First-principles data

CaY3Zr2N6 (No. 12) | r2SCAN | interband ε2 (0.5 eV): 2.3 | interband ε2 (0.75 eV): 2.8 | interband ε2 (1 eV): 1.0 | interband ε2 (1.25 eV): 0.42 | interband ε2 (1.5 eV): 0.23 | interband ε2 (2 eV): 0.44
LaSn2Bi2 (No. 63) | r²SCAN+rVV10 | interband ε2 (0.5 eV): 126 | interband ε2 (0.75 eV): 73 | interband ε2 (1 eV): 56 | interband ε2 (1.25 eV): 45 | interband ε2 (1.5 eV): 38 | interband ε2 (2 eV): 25
HfNiP2 (No. 129) | r2SCAN | interband ε2 (3 eV): 16 | interband ε2 (5 eV): 9.6
NiAsO2 (No. 166) | r²SCAN+U | interband ε2 (3 eV): 4.1 | interband ε2 (5 eV): 5.2
DyOsB2 (No. 62) | r2SCAN | interband ε2 (3 eV): 12 | interband ε2 (5 eV): 10
Sr2AgAu4Ge3 (No. 115) | r2SCAN | interband ε2 (0.5 eV): 67 | interband ε2 (0.75 eV): 36 | interband ε2 (1 eV): 19 | interband ε2 (1.25 eV): 14 | interband ε2 (1.5 eV): 14 | interband ε2 (2 eV): 20
Cu8ZnIn2 (No. 71) | r2SCAN | interband ε2 (0.5 eV): 121 | interband ε2 (0.75 eV): 46 | interband ε2 (1 eV): 21 | interband ε2 (1.25 eV): 16 | interband ε2 (1.5 eV): 9.3 | interband ε2 (2 eV): 5.5
UNiSb2 (No. 129) | r2SCAN | interband ε2 (3 eV): 13 | interband ε2 (5 eV): 9.7